Calculated properties

formula; space group; theory; remark; mean distance between the arsenic site and the 6 closest atoms [Å]
Ge2As2STe4; Cm; r2SCAN meta-GGA; -; 2.946
AsFeNi2O6; R3; DFT (PBE); doubtful; 1.920
AuAsP2O7; C2; DFT (PBEsol); -; 2.197
AsGaSe2Te; Cm; rev-vdW-DF2; -; 2.804